{"formula": "orthorhombic Hf₃O₈Zr (100)", "sg": "Cmmm", "case": "thickness t = 3.4 Å", "xc": "PBEsol", "work function [eV]": 5.88}